Computed values

formula; symmetry; system; method; result
rhombohedral La₃Zn₃SiGe₂; #155; -; HSEsol; "electronic DOS in a window of about ±0.4 eV centered on the Fermi energy 0.505 states/eV per atom; highest Γ-point phonon frequency of the simulation cell 329.7 cm-1; mixing energy relative to LaZnSi and LaZnGe in the P-6m2 structure -0.518 meV per atom"
tetragonal platinum germanide (Pt₃Ge); #140; -; r2SCAN meta-GGA; electronic DOS in a window of about ±0.4 eV centered on the Fermi energy 0.356 states/eV per atom
orthorhombic HfCoNiGa intermetallic; #44; -; BEEF-vdW; electronic DOS in a window of about ±0.4 eV centered on the Fermi energy 0.825 states/eV per atom
monoclinic ordered Zr₀.₅Ti₀.₅Ta₂Mo₃; #12; -; DFT-LDA; electronic DOS in a window of about ±0.4 eV centered on the Fermi energy 1.036 states/eV per atom
triclinic MnAsSe₄; #2; -; DFT-LDA; "electronic DOS in a window of about ±0.4 eV centered on the Fermi energy 0.369 states/eV per atom; DOS spin polarization near EF 5.03 %; maximum atom-resolved spin moment 2.923 μ_B"
orthorhombic SnGe₈Pb₃; #25; under an applied pressure of 1 GPa; r2SCAN meta-GGA; electronic DOS in a window of about ±0.4 eV centered on the Fermi energy 0.139 states/eV per atom
Au6LiAg; Cmmm; -; r²SCAN+SOC; electronic DOS in a window of about ±0.4 eV centered on the Fermi energy 0.264 states/eV per atom
tetragonal Ba₄Mg₄CuAg₃ intermetallic; #107; -; rVV10; electronic DOS in a window of about ±0.4 eV centered on the Fermi energy 0.758 states/eV per atom
trigonal Sn₇Ge₄Si; #156; (0001) in-plane biaxial strain of +2.4%, no out-of-plane cell relaxation; DFT (PBEsol); "electronic DOS in a window of about ±0.4 eV centered on the Fermi energy 0.140 states/eV per atom; E(ε) − E(0) 11.71 meV per atom; half-trace of the in-plane stress tensor (compression negative) 2.533 GPa"
orthorhombic B₅N₃AsP; #38; -; DFT (PBEsol); "electronic DOS in a window of about ±0.4 eV centered on the Fermi energy 0.135 states/eV per atom; highest Γ-point phonon frequency of the simulation cell 1432 cm-1"
tetragonal Zr₈Pt₂AgAu intermetallic; #139; -; SOGGA; "electronic DOS in a window of about ±0.4 eV centered on the Fermi energy 0.644 states/eV per atom; mixing energy relative to Zr₄PtAg and Zr₄PtAu in the P4/mmm structure -1.171 meV per atom"
orthorhombic yttrium silver telluride (Y₂Ag₂Te); #38; -; DFT-LDA; electronic DOS in a window of about ±0.4 eV centered on the Fermi energy 0.865 states/eV per atom
NbTaAl10; P312; -; HSE06 hybrid DFT; electronic DOS in a window of about ±0.4 eV centered on the Fermi energy 0.398 states/eV per atom
triclinic ordered OsAl₀.₅In₀.₅O₄; #2; -; optPBE-vdW; "electronic DOS in a window of about ±0.4 eV centered on the Fermi energy 0.529 states/eV per atom; DOS spin polarization near EF -7.50 %; maximum atom-resolved spin moment 0.886 μ_B; mixing energy relative to OsAlO₄ and OsInO₄ in the P21/c structure 19.20 meV per atom"
rhombohedral lutetium niobium oxide (Lu₆NbO₁₂); #148; -; DFT (PBEsol); "electronic DOS in a window of about ±0.4 eV centered on the Fermi energy 0.497 states/eV per atom; Hill-averaged shear modulus GH 71.27 GPa; VRH Young's modulus 187.6 GPa; single-crystal elastic constant C11 268.9 GPa; single-crystal elastic constant C12 139.5 GPa; single-crystal elastic constant C13 104.5 GPa"
spinel MgTi₂O₄; -; +2% [001] uniaxial strain; GFN1-xTB (tight binding); "electronic DOS in a window of about ±0.4 eV centered on the Fermi energy 1.109 states/eV per atom; E(ε) − E(0) 0.521 meV per atom; axial stress under uniaxial loading (tensile positive) 0.905 GPa"